{"compound": "near-interface As dangling bond backed by Al, Ga and In (one each) in an Al2O3 on As-terminated In0.5Ga0.5As(001) stack", "system": "1.1 Å into the In0.5Ga0.5As from interface 1, the upper As-terminated (001) face of In0.5Ga0.5As against Al2O3, total charge 0, reaction: As-H + H′2 → As-H′ + HH′", "method": "RPBE", "remark": "one path at one site in one model; an end point may not be fully relaxed; more than one step, with one saddle converged; not checked against measurements", "energy of the transition state relative to the neutral passivated site alone and H2 in the gas [eV]": 1.47}